{"compound": "rhombohedral Sm2Mn2Co15", "space_group": "R-3m", "method": "r2SCAN", "K0 [GPa]": 151}
{"compound": "hexagonal KMnP", "space_group": "P63/mmc", "method": "r2SCAN", "K0 [GPa]": 36}